Computed values

NaMg2AlSe4 (I-42m) was studied in PBEsol, where its static dielectric constant equals 7.
La2SSeH2 (P-3m1) was studied in r2SCAN, where its lattice constant a equals 4.090 Å, its lattice constant c equals 7.858 Å, its density equals 5.702 g/cm³, its mean distance to the nearest neighbour equals 2.598 Å and its mean distance from Se to its 12 nearest neighbours equals 3.115 Å.
Within HSE06, CsIrTe2 (P-3m1) is found to have a formation energy of -0.7 eV per atom.
Sc3InO (Pm-3m) was studied in WC, where its density of states within about 0.2 eV of the Fermi level equals 0.635 states/eV per atom.
GeAs2S2Te2 (R3m) was studied in r²SCAN+rVV10, where its volume equals 24 Å³ per atom.
Within PBEsol, ordered RuGe0.25Si0.75 (R3) is found to have an elastic constant C33 of 398.8 GPa, an elastic constant C44 of 96.35 GPa, a Poisson's ratio (Hill average) of 0.294, a longitudinal speed of sound in a polycrystal of 6.394 km/s, a transverse speed of sound in a polycrystal of 3.451 km/s and an elastic Debye temperature of 485.4 K.
Within PBEsol, Zr3Pt3GeSi2 (Imm2) is found to have a formation energy of -1.1 eV per atom.
Hf3InN (Pm-3m) was studied in r2SCAN (remark: without LO-TO splitting), where its highest zone-center phonon equals 457 cm⁻¹.